With r2SCAN on HSE06 geometries, we obtain for a vacancy–nitrogen defect pair (v<sub>La</sub>–N<sub>O</sub>) in A-La<sub>2</sub>O<sub>3</sub> (charge -3, spin 1/2, on the O site with 6 La at a mean 2.73 Å, about C1 symmetry, nucleus: La with 6 O at 2.28 to 2.84 Å and 1 N at 2.73 Å, 2.73 Å from the atom with the most spin, mean of 2 alike) (remark: the isotropic part lacks core polarization) a ¹³⁹La isotropic hyperfine coupling constant of -17.4 MHz and an axial component T of the ¹³⁹La A-tensor (A∥ = a<sub>iso</sub> + 2T) of 3.19 MHz.